Calculations on an interstitial cobalt atom (Co$_{\mathrm{i}}$) in CdMg$_3$Te$_4$ (P$\bar{4}$3m) (ordered phase of the alloy) with hybrid DFT (HSE06) (remark: a lower state may be missing; this method missed its lab check on levels) yield a 300 K emission peak width (FWHM) for capture of a CBM electron by the +2 charge state of 0.31 eV.
With hybrid DFT (HSE06), we obtain for zirconium-site tantalum (TaZr) in zircon-type ZrSiO$_4$ (remark: this method missed its lab check on levels) a PL FWHM (300 K, hole capture, initial charge 0) of 0.72 eV.
Calculations on Au on B's site in BN (F-43m) with DD-RSH-CAM yield a 300 K emission peak width (FWHM) for capture of a CBM electron by the 0 charge state of 0.57 eV.
Calculations on aluminum-site palladium (PdAl) in Al$_7$GaN$_8$ (Cm) (chemically ordered alloy, 2a site, 4 N neighbors, mean bond length 1.90 Å) with hybrid DFT (HSE06) yield a 300 K emission peak width (FWHM) for capture of a CBM electron by the 0 charge state of 0.53 eV.
Calculations on zinc-site molybdenum (MoZn) in zinc-blende ZnS (F$\bar{4}$3m) with DD-RSH-CAM yield a PL FWHM (300 K, hole capture, initial charge 0) of 0.37 eV.
Calculations on Cr on B's site in Al7BN8 (Cm) (an ordered alloy) with DD-RSH-CAM (remark: this method missed its lab check on levels) yield a PL FWHM (300 K, hole capture, initial charge -1) of 0.68 eV.
With hybrid DFT (HSE06), we obtain for zinc-site lithium (LiZn) in ZnMgO$_2$ (Pmc2$_1$) (ordered phase of the alloy) (remark: a lower state may be missing; a charge may not be stable; not checked against measurements) a 300 K emission peak width (FWHM) for capture of a CBM electron by the 0 charge state of 0.67 eV.
With DD-RSH-CAM, we obtain for indium-site lithium (LiIn) in Al$_7$InN$_8$ (Cm) (ordered phase of the alloy) a 300 K emission peak width (FWHM) for capture of a CBM electron by the -1 charge state of 0.66 eV.
With DD-RSH-CAM, we obtain for aluminum-site gold (AuAl) in YAG (yttrium aluminum garnet) (Ia$\bar{3}$d) (24d Wyckoff site with 4 oxygen neighbors, average site–O distance 1.77 Å) a 300 K emission peak width (FWHM) for capture of a CBM electron by the 0 charge state of 0.97 eV.
Calculations on Pt on Al's site in GaAl3P4 (P-43m) (an ordered alloy) with DD-RSH-CAM yield a PL FWHM (300 K, hole capture, initial charge -1) of 0.27 eV.
Calculations on aluminum-site phosphorus (PAl) in luzonite AlGa$_3$As$_4$ (P$\bar{4}$3m) (ordered phase of the alloy) with hybrid DFT (HSE06) (remark: a charge may not be stable) yield a 300 K emission peak width (FWHM) for capture of a CBM electron by the +2 charge state of 0.24 eV.
Calculations on Er on Ti's site in tetragonal PbTiO3 (P4mm) with DD-RSH-CAM (remark: this method missed its lab check on levels) yield a 300 K emission peak width (FWHM) for capture of a CBM electron by the 0 charge state of 0.57 eV.
With hybrid DFT (HSE06), we obtain for aluminum-site phosphorus (PAl) in Al$_2$SbAs (P$\bar{4}$m2) (ordered phase of the alloy) a PL FWHM (300 K, hole capture, initial charge 0) of 0.24 eV.